The (11-20) surface of MnCo in P-6m2 (8.5 Å film) was studied in LDA (remark: doubtful), where its density of electronic states g(E) within roughly 0.2 eV on either side of the Fermi level equals 1.925 states/eV per atom.

The (111) surface of Pd in Fm-3m (11.2 Å film) was studied in optB86b-vdW, where its density of electronic states g(E) within roughly 0.2 eV on either side of the Fermi level equals 2.205 states/eV per atom.

Ni₃Pt₂ in C2/m was studied in PBEsol, where its density of electronic states g(E) within roughly 0.2 eV on either side of the Fermi level equals 1.467 states/eV per atom, its spin polarization ratio near the Fermi energy equals -56.53 % and its maximum local spin moment equals 0.672 μ_B.

Within MS2, a (0001) film of Rh (about 11 Å thick) is found to have a density of electronic states g(E) within roughly 0.2 eV on either side of the Fermi level of 1.617 states/eV per atom.

Within r²SCAN, a film with its surfaces parallel to the (100) planes of Ga₄Na (about 8 Å thick, with In for the outermost Ga) (remark: doubtful) is found to have a density of electronic states g(E) within roughly 0.2 eV on either side of the Fermi level of 0.291 states/eV per atom.

Within LDA, a (100)-oriented surface of Al₅In₂ in C2/m (8.9 Å film) (remark: doubtful) is found to have a density of electronic states g(E) within roughly 0.2 eV on either side of the Fermi level of 0.424 states/eV per atom.

Within PBEsol, a (112̄0)-oriented surface of C₂HfNb in P6̄m2 (9.6 Å film) is found to have a density of electronic states g(E) within roughly 0.2 eV on either side of the Fermi level of 0.617 states/eV per atom.

Within PBE, a (112̄0)-oriented surface of AsBa₂CSc in P6̄m2 (8.3 Å film) is found to have a density of electronic states g(E) within roughly 0.2 eV on either side of the Fermi level of 0.771 states/eV per atom.

A (001)-oriented surface of rock-salt LaSe (12.2 Å film) was studied in PBE, where its density of electronic states g(E) within roughly 0.2 eV on either side of the Fermi level equals 0.665 states/eV per atom.

L10 PdPt was studied in LDA (VWN), where its density of electronic states g(E) within roughly 0.2 eV on either side of the Fermi level equals 1.924 states/eV per atom and its average Fermi velocity equals 3.244 10⁵ m/s.

MnP-type CrP in Pnma was studied in PBEsol, where its density of electronic states g(E) within roughly 0.2 eV on either side of the Fermi level equals 0.885 states/eV per atom.

Within PBEsol, a (001)-oriented surface of H₄Li₄Rh in I4/m (8.0 Å film) is found to have a density of electronic states g(E) within roughly 0.2 eV on either side of the Fermi level of 0.178 states/eV per atom.

Within PBE, a (100)-oriented surface of Al₃Li in I4/mmm (8.1 Å film) is found to have a density of electronic states g(E) within roughly 0.2 eV on either side of the Fermi level of 0.381 states/eV per atom.

Within PBE, a (110) film of CoSi (about 10 Å thick, with Ir for the outermost Co) is found to have a density of electronic states g(E) within roughly 0.2 eV on either side of the Fermi level of 0.483 states/eV per atom, a spin polarization ratio near the Fermi energy of 7.37 % and a maximum local spin moment of 0.649 μ_B.

A film with its surfaces parallel to the (0001) planes of Al₂Mg (about 7 Å thick ({111} on the underlying cubic axes), with Cd for the outermost Al) was studied in PBE (remark: doubtful), where its density of electronic states g(E) within roughly 0.2 eV on either side of the Fermi level equals 0.331 states/eV per atom.

C₂TaTi in P4/mmm was studied in PBE, where its density of electronic states g(E) within roughly 0.2 eV on either side of the Fermi level equals 0.303 states/eV per atom and its average Fermi velocity equals 6.774 10⁵ m/s.

A (112̄0)-oriented surface of 3R-CaSi₂ in R3̄m (7.6 Å film) was studied in PBEsol, where its density of electronic states g(E) within roughly 0.2 eV on either side of the Fermi level equals 0.559 states/eV per atom.

A (010)-oriented surface of CGe₂Si₂Sn in Imm2 (5.8 Å film) was studied in vdW-DF-cx, where its density of electronic states g(E) within roughly 0.2 eV on either side of the Fermi level equals 0.352 states/eV per atom.

A (110)-oriented surface of CsCl-type AlCo (6.0 Å film) was studied in PBE, where its density of electronic states g(E) within roughly 0.2 eV on either side of the Fermi level equals 0.871 states/eV per atom.

The (110) surface of MnPtAs in F-43m (6.3 Å film) was studied in PBE, where its density of electronic states g(E) within roughly 0.2 eV on either side of the Fermi level equals 0.394 states/eV per atom, its spin polarization ratio near the Fermi energy equals 42.13 % and its maximum local spin moment equals 3.888 μ_B.

A (0001) film of Ag (about 7 Å thick, with Au for the outermost Ag) was studied in RPBE, where its density of electronic states g(E) within roughly 0.2 eV on either side of the Fermi level equals 0.309 states/eV per atom.

The (010) surface of TaNb2C3 in Immm (4.4 Å film) was studied in PBEsol, where its density of electronic states g(E) within roughly 0.2 eV on either side of the Fermi level equals 0.386 states/eV per atom.

Within r2SCAN+rVV10, a (001)-oriented surface of CN₂Ti₃ in I4/mmm (19.1 Å film) is found to have a density of electronic states g(E) within roughly 0.2 eV on either side of the Fermi level of 0.339 states/eV per atom.

Within PBEsol, a film with its surfaces parallel to the (110) planes of Co (about 9 Å thick, with Ir for the outermost Co) is found to have a density of electronic states g(E) within roughly 0.2 eV on either side of the Fermi level of 1.366 states/eV per atom, a spin polarization ratio near the Fermi energy of -33.69 % and a maximum local spin moment of 1.674 μ_B.

A 2D form of MoReS₈W₂ in Pm (1 layer) was studied in rev-vdW-DF2, where its density of electronic states g(E) within roughly 0.2 eV on either side of the Fermi level equals 0.511 states/eV per atom.

A (100)-oriented surface of Pt₃W in I4/mmm (5.9 Å film) was studied in r²SCAN, where its density of electronic states g(E) within roughly 0.2 eV on either side of the Fermi level equals 0.928 states/eV per atom.

Within PBE+SOC, B2 AlRu in Pm-3m is found to have a density of electronic states g(E) within roughly 0.2 eV on either side of the Fermi level of 0.803 states/eV per atom and an average Fermi velocity of 5.384 10⁵ m/s.

Within PBEsol, a (112̄0)-oriented surface of Cu₃Mg in R3̄m (4.1 Å film) is found to have a density of electronic states g(E) within roughly 0.2 eV on either side of the Fermi level of 0.363 states/eV per atom.

A (112̄0)-oriented surface of HfN₂W in P6̄m2 (4.4 Å film) was studied in PBE, where its density of electronic states g(E) within roughly 0.2 eV on either side of the Fermi level equals 0.764 states/eV per atom.

When Sm (R-3m) is measured, the ordered moment is 0.1 μB (rhombohedral, for Sm). Sm in R3̄m was studied in WC, where its density of electronic states g(E) within roughly 0.2 eV on either side of the Fermi level equals 7.738 states/eV per atom, its average Fermi velocity equals 0.608 10⁵ m/s, its spin polarization ratio near the Fermi energy equals 84.88 % and its maximum local spin moment equals 5.896 μ_B.

Within PBE+D2, a 2D form of 1T'-MoTe₂ (2 layers) is found to have a density of electronic states g(E) within roughly 0.2 eV on either side of the Fermi level of 0.308 states/eV per atom.

face-centered cubic Hf was studied in rSCAN, where its density of electronic states g(E) within roughly 0.2 eV on either side of the Fermi level equals 1.321 states/eV per atom and its average Fermi velocity equals 4.822 10⁵ m/s.